Calculated properties

Calculations on a platinum dopant on a gold site (Pt_Au) (site 4 of 4) in Ca2Au8Sn (space group P-1) (1 in 24) with HSE06 yield an average DOS within approximately ±0.4 eV of the Fermi level of 0.283 states/eV per atom.
With PBEsol, we obtain for AlIn2GaP3Sb (space group Pm) a compression modulus of 66 GPa.